DFT results

Crystal & Space group & Functional & Refractive index in HSE06 & Birefringence in HSE06 \\
\hline
CsAlO$_{2}$ & Fd$\bar{3}$m & HSE06, on the structure from r²SCAN, of the electrons alone & 1.733 & 0.000 \\